First-principles data

According to dielectric-dependent PBE0, a Ti0.6Al0.4O1.8 gate dielectric on Si (remark: a learned potential made the glass; this method failed its lab check) has a calculated band gap of the dielectric of 5.346 eV.

At the dielectric-dependent PBE0 level, amorphous La0.5Ta0.5O1.22N0.52 on 3C-SiC (remark: a learned potential made the glass; this method failed its lab check) shows a calculated band gap of the dielectric of 4.245 eV.

At the dielectric-dependent PBE0 level, a Ca0.8La0.2O0.94N0.1 gate dielectric on single-layer MoS2 (remark: a learned potential made the glass; this method failed its lab check) shows a calculated band gap of the dielectric of 3.184 eV.

According to dielectric-dependent PBE0, amorphous Ta1O1.52N0.65 on monolayer MoS2 (remark: a learned potential made the glass; this method failed its lab check) has a calculated band gap of the dielectric of 3.812 eV.

According to dielectric-dependent PBE0, an Y0.8Sr0.2O1.4 gate dielectric on Si (remark: a learned potential made the glass; this method failed its lab check) has a calculated band gap of the dielectric of 5.302 eV.

According to dielectric-dependent PBE0, a Ta0.9Al0.1O2.4 gate dielectric on 4H-SiC (remark: a learned potential made the glass) has a calculated band gap of the dielectric of 5.747 eV.

At the dielectric-dependent PBE0 level, a Ba0.5Si0.5O0.91N0.39 gate dielectric on GaN (remark: a learned potential made the glass) shows a calculated band gap of the dielectric of 4.736 eV.

According to dielectric-dependent PBE0, amorphous Al0.9Ga0.1O0.91N0.39 on GaN (remark: a learned potential made the glass) has a calculated band gap of the dielectric of 5.119 eV.

At the dielectric-dependent PBE0 level, an Al0.7Nb0.3O1.8 gate dielectric on 4H-SiC (remark: a learned potential made the glass) shows a calculated band gap of the dielectric of 5.993 eV.

According to dielectric-dependent PBE0, a SrCaO (Sr fraction 0.6) gate dielectric on GaN (remark: a learned potential made the glass) has a calculated band gap of the dielectric of 4.266 eV.

At the dielectric-dependent PBE0 level, an Al0.8Hf0.2O1.6 gate dielectric on single-layer WSe2 (remark: a learned potential made the glass; this method failed its lab check) shows a calculated band gap of the dielectric of 7.077 eV.

At the dielectric-dependent PBE0 level, a B0.5Sc0.5O0.91N0.39 gate dielectric on GaN (remark: a learned potential made the glass) shows a calculated band gap of the dielectric of 5.498 eV.